Calculated properties

3C-SiC (F-43m) with Mg on 3.12% of the Si sites (1.5×10²¹ cm⁻³), periodic array of neutral dopants, at the undoped r2SCAN lattice, no spin-orbit coupling by LAK on r²SCAN geometries (remark: not checked against measurements) => calculated band gap of the undoped host 2.134 eV
1.3×10²¹ cm⁻³ Tl-doped SiC (polytype 4H, P63mc, C-site dopant fraction 2.78%), neutral dopant in a periodic supercell, hexagonal site with 4 Si neighbors, undoped r2SCAN lattice parameters, 3m site symmetry, without SOC by HSE06 on r²SCAN geometries (remark: not checked against measurements) => calculated band gap of the undoped host 3.137 eV
Pb-doped InGaZnO4 (R3m, 11.1% of Zn sites substituted, 1.4×10²¹ cm⁻³), Ga and Zn ordered into separate layers, periodic impurities in the neutral charge state, lattice vectors from r2SCAN before doping, SOC off by TASK on r²SCAN geometries (remark: not checked against measurements) => calculated band gap of the undoped host 2.672 eV, calculated gap between the doped cell's filled and empty bands (at the sampled k-points) 1.786 eV
Sn-doped BP (F-43m, 6.25% of B sites substituted, 2.7×10²¹ cm⁻³), periodic charge-neutral doping, pristine r2SCAN lattice constants, SOC not included by r2SCAN (remark: not checked against measurements) => calculated band gap of the undoped host 1.411 eV